DFT results

With DFT (r2SCAN), we obtain for the (001) Ba2 Mg1 O3 surface (No. 15) (outermost layer O, subsurface Ba) a filled surface states above valence top of 0.39 eV, an empty surface states below conduction bottom of 0.48 eV and a tensile surface stress averaged over directions of 0.6 N/m.
Calculations on the (010) Ba1 O3 Pu1 surface (No. 62) (outermost layer O, subsurface Pu, from the bulk band edges) with hybrid DFT (HSE06) yield an ionization energy of 4.2 eV.
With DFT (r2SCAN), we obtain for the (101) surface of BeCdGe2P4 (I-4) (ending in half a plane of Cd over P) a mean surface energy of 0.99 J/m² and a mean tensile surface stress averaged over directions of 0.8 N/m.
Calculations on Cl on O's site in BaCaO2 (Pnma) (site 4c at 0.16 0.25 0.75) with r²SCAN with HSE06 band edges (remark: further charges may be stable) yield a unpaired electrons (charge +1) of 0.00 and a unpaired electrons (charge 0) of 1.
Calculations on the complex formed by vanadium replacing silicon and the hydrogen interstitial in 4H-SiC with hybrid DFT (HSE06) yield a transition level above valence band (-1/-2) of 2.51 eV and a transition level below conduction band (-1/-2) of 0.63 eV.
With r²SCAN+rVV10 with HSE06 band edges, we obtain for a magnesium interstitial in Mg4 Se3 Te1 (No. 160) (at the allowed chemical potentials that minimize its formation energy) (remark: further charges may be stable) a formation energy with Fermi level at valence band top (charge +2) of -1.78 eV.
Calculations on the (010) surface of C2H10AlB5N2O10 (Pc) (ending in H (out of OH) over O (out of OH) and H) with r²SCAN+rVV10 yield an outer atoms move out from slab middle (H) of 0.14 Å.
Calculations on the (10-10) Al1 K6 Na3 Sb4 surface (No. 194) (outermost layer 4 K, subsurface 2 Na, from the bulk band edges) with hybrid DFT (HSE06) yield an ionization energy of 2.4 eV.
Calculations on the hydrogen interstitial in Ba1 Pd2 S4 (No. 11) with r²SCAN with HSE06 band edges (remark: further charges may be stable) yield a zero phonon line (hole capture at charge -1) of 1.25 eV, a relaxation energy (hole capture at charge -1) of 0.29 eV, a mean phonon energy (hole capture at charge -1) of 24 meV, a lower bound on the Huang Rhys factor (hole capture at charge -1) of 11.8, a classical barrier to nonradiative capture (hole capture at charge -1) of 0.80 eV and an emission peak if radiative (hole capture at charge -1) of 0.96 eV.
Calculations on the (110) Cs1 F7 Rb2 Si1 surface (No. 127) (outermost layer half a layer of Cs2F2, subsurface Rb, from the bulk band edges) with DFT (r2SCAN) yield an electron affinity of -0.8 eV.
Calculations on the gold–vacancy pair in Si with hybrid DFT (HSE06) (remark: shallow levels aren't counted) yield an only stable charge of -1 e.
With r²SCAN on a learned potential's paths, we obtain for interstitial scandium (Sc_i) diffusion in antiperovskite Sc3SnC (path: the easiest that leads in all three directions) a migration barrier in all three directions of 1.03 eV.